Calculated properties

An O atom (of a hydroxyl; neighbours Ga at 1.89 Å (which has 4 O), Ga at 1.92 Å (4 O); H at 1.003 Å; 1.0 Å from the defect) at interstitial H (charge -1; as a hydroxyl; nearest metals Ga at 2.3 Å, In at 2.4 Å, Ga at 2.4 Å, Ga at 2.6 Å and In at 3.0 Å) in InGaZnO4 in the amorphous state was studied in r2SCAN (remark: such values missed their lab check; a learned potential made the glass; metals trap two of the electrons, and in HSE06 such forms are almost never as stable as charge +1; includes a lasting rearrangement of the glass), where its ¹⁷O quadrupole coupling C_Q (eQV_zz/h) equals 5.11 MHz and its electric-field-gradient (EFG) asymmetry η equals 0.64.